Task: estimate the DFT-r2SCAN result for RhB [I41md].
Answer: formation energy -0.3 eV per atom

Task: estimate the DFT-r2SCAN result for Zr3O2 [Amm2] (nonmagnetic calculation).
Answer: formation energy -2.3 eV per atom

Q: What does DFT-r2SCAN give for MnScTiS4 [Imma]?
A: The formation energy is -1.7 eV per atom.

Q: What does DFT-PBEsol give for AlRuTi2 [P4/mmm]?
A: The formation energy is -0.5 eV per atom.

Task: estimate the r2SCAN+U result for Mo4Fe4MnMg3O16 [C2/m].
Answer: formation energy -2.1 eV per atom

Q: What does DFT-r2SCAN give for BeNiCo4Fe2 [P4/mmm]?
A: The formation energy is -0.1 eV per atom.

Q: What does r2SCAN+rVV10 give for VTi4Te4 [I4/m]?
A: The formation energy is -0.7 eV per atom.

Q: What does DFT-r2SCAN give for VTa3 [Pmm2]?
A: The formation energy is 0.0 eV per atom.

Task: estimate the DFT-HSE06 result for Ni2CeBa3O9 [P63/mmc].
Answer: formation energy -2.2 eV per atom

Task: estimate the r2SCAN+rVV10 result for AgZn2InSe4 [P3m1].
Answer: formation energy -0.6 eV per atom

Task: estimate the r2SCAN+U result for NiCu3O5 [P-1].
Answer: formation energy -0.8 eV per atom

Q: What does r2SCAN+U give for Cu3Na2O4 [C2/m]?
A: The formation energy is -1.1 eV per atom.

Task: estimate the DFT-r2SCAN result for ZrPdCa2O6 [C2/m].
Answer: formation energy -2.6 eV per atom

Q: What does DFT-r2SCAN give for Cu2FeHf [R3m]?
A: The formation energy is -0.1 eV per atom.

Q: What does DFT-r2SCAN give for GaCr2C [R-3m]?
A: The formation energy is -0.1 eV per atom.

Q: What does r2SCAN+rVV10 give for PtTiF7 [P1]?
A: The formation energy is -2.6 eV per atom.

Q: What does DFT-r2SCAN give for Be2Co [I4/mmm]?
A: The formation energy is -0.2 eV per atom.

Task: estimate the r2SCAN+rVV10 result for ordered In0.25Ga0.75Sb [Pmn21].
Answer: formation energy -0.2 eV per atom

Task: estimate the DFT-r2SCAN result for modified-fluorite RuO2 (nonmagnetic calculation).
Answer: formation energy -1.1 eV per atom
When RuO2 (P42/mnm) is measured, the formation enthalpy is -305 kJ/mol, or -1.054 eV/atom.

Task: estimate the DFT-PBEsol result for Ni2CoV3Si3 [Amm2].
Answer: formation energy -0.6 eV per atom

Q: What does DFT-r2SCAN give for Cr4B [Cmcm]?
A: The formation energy is -0.1 eV per atom.

Task: estimate the r2SCAN+rVV10 result for Au2Sb [P21/m].
Answer: formation energy 0.1 eV per atom

Q: What does r2SCAN+rVV10 give for In2SiSe5 [P-1]?
A: The formation energy is -0.6 eV per atom.

Q: What does DFT-r2SCAN give for WCu4O5 [P42nm]?
A: The formation energy is -1.2 eV per atom.